Simulation summary

Formula; Symmetry; Functional; Result
orthorhombic BaRh2Zn5; Immm; r²SCAN; "occupation n_5p per Ba atom 6.0; occupied Ba 5p band center relative to the Fermi level -13.67 eV; occupation n_4d per Rh atom 9.0; occupied Rh 4d band center relative to the Fermi level -2.28 eV; occupation n_3d per Zn atom 10; occupied Zn 3d band center relative to the Fermi level -7.19 eV"
TlNpSnCl6; P-31c; r2SCAN+U; Np magnetic moment 3.71 μB
FeGa2SeS3; P1; HSE06; calculated smallest direct band-gap energy Eg,dir 3.02 eV
triclinic C13H11NSSe; P-1; r2SCAN+rVV10; energy offset between the first and second valence bands 0.05 eV
cubic Zr3Co6Ge2; Im-3m; r²SCAN; "saturation magnetization 0.64 T; degree of spin polarisation at the Fermi energy -63 %"
La12MgGe5; Immm; r²SCAN; "ωp 1.49 eV; root-mean-square Fermi velocity 1.77 ×10⁵ m/s; electrical resistivity times electron MFP 42.8 ×10⁻¹⁶ Ω m²; smallest principal plasma frequency 1.27 eV; maximum plasma frequency 1.68 eV; ρλ along the most favorable axis 35.5 ×10⁻¹⁶ Ω m²"
Sc6SbAs2S3; C2/m; r²SCAN; mean imaginary part of the interband dielectric function from 800 to 2500 nm 8.2
orthorhombic AgCoPdO4; Imma; r2SCAN+U; "Pugh's ductility index (B/G) 3.73; speed of longitudinal sound waves 5.80 km s⁻¹; transverse acoustic velocity 2.58 km s⁻¹; mean acoustic wave velocity 2.91 km s⁻¹; Debye temperature 387 K; minimum phonon thermal conductivity 1.2 W/m·K"